DFT results

r2SCAN gives Cd1 O1 Zr3 (Cmcm) an elastic Debye temperature of 389.6 K.
r2SCAN gives Ac2NOCl (P3m1) an elastic Debye temperature of 230.2 K.
PBEsol predicts that Ga1 Hg2 Na1 S4 (I-42m) has an elastic Debye temperature of 187.9 K.
PBEsol predicts that Ba1 Hg1 Zn2 (R3m) has an elastic Debye temperature of 162.8 K.
PBEsol predicts that Ir10 Nb1 Zr1 (C2/m) has an elastic Debye temperature of 429.4 K.
PBEsol predicts that Co3 Ge1 (Pm-3m) has an elastic Debye temperature of 448.0 K.
rev-vdW-DF2 predicts that NaCl-type tin selenide (initially in the B1 phase) has an elastic Debye temperature of 247.9 K. Experimentally, SnSe (Pnma) has a Debye temperature of 142 K (300 K, from elastic constants, derived from sound speeds along b, ultrasonic pulse-echo).
SevenNet-l3i5 (machine-learned potential) predicts that B2 Ca1 Fe2 (I4/mmm) has an elastic Debye temperature of 481.0 K.
r2SCAN gives Ba1 Ge2 Ni1 (Cmcm) an elastic Debye temperature of 279.2 K.
PET-OMat-S (machine-learned potential) gives Al1 B3 Ga4 Sb8 (Pmm2) an elastic Debye temperature of 284.0 K.
PBEsol predicts that Ba3Sr3SnPb2Ge3 (C2) has an elastic Debye temperature of 191.8 K.
PBEsol predicts that Au1 La2 Li1 O2 Se2 (P-4m2) has an elastic Debye temperature of 269.2 K.
PBEsol gives Al1 Nb2 Ta1 (P4/mmm) an elastic Debye temperature of 356.4 K.
r2SCAN predicts that ytterbium oxyselenide (P-3m1) (at a pressure of 3 GPa) has an elastic Debye temperature of 379.2 K.
r2SCAN gives Cd1 Hg2 Te5 Zn2 (R3m) an elastic Debye temperature of 167.3 K.
SevenNet-0 (machine-learned potential) predicts that In4GaPSb4 (Imm2) has an elastic Debye temperature of 164.1 K.
PBEsol predicts that Ir6 Nb1 Ti5 (Immm) has an elastic Debye temperature of 369.2 K.
PET-OMAD-S (machine-learned potential) predicts that Al1 In4 N3 P2 (Cm) has an elastic Debye temperature of 349.0 K.
PBEsol predicts that Al3 As2 B3 Sb4 (P3m1) has an elastic Debye temperature of 285.8 K.
SG4 gives Mg2 Pb1 Ti1 (P4/mmm) an elastic Debye temperature of 321.6 K.
BEEF-vdW gives Heusler FeCo2Ga an elastic Debye temperature of 463.8 K.
PBEsol gives AlB2-type tantalum diboride (P6/mmm) an elastic Debye temperature of 652.2 K. As measured, TaB2 (P6/mmm) has a Debye temperature of 545 K.
PBEsol gives FeIr3 (Pm-3m) (on the lattice of UIr3) an elastic Debye temperature of 309.2 K.
r2SCAN gives Mo4 Nb1 Ru1 (Cmmm) an elastic Debye temperature of 431.9 K.
r2SCAN gives Mg2STe (I-42d) an elastic Debye temperature of 259.3 K.
PBEsol predicts that Fr2 Li1 Na1 Te2 (P-4m2) has an elastic Debye temperature of 122.7 K.
r2SCAN gives C2 Mo1 Nb1 (P-6m2) an elastic Debye temperature of 674.0 K.
HSE06 predicts that Co1 Ni1 Si2 Zr2 (C2/m) has an elastic Debye temperature of 558.5 K.
r2SCAN predicts that Hf3 Pt1 (Cmcm) has an elastic Debye temperature of 181.8 K.
rVV10 gives Se1 Sn1 Te1 (C2/m) an elastic Debye temperature of 151.6 K.
MACE-MPA-0 (machine-learned potential) predicts that ordered Ta2.5Nb2.5Mn (Pmm2) (Pmm2 atomic arrangement with 52% mixed pairs) has an elastic Debye temperature of 288.4 K.
PBEsol gives ordered ZrGa0.75Al0.25 (Pmm2) an elastic Debye temperature of 395.3 K.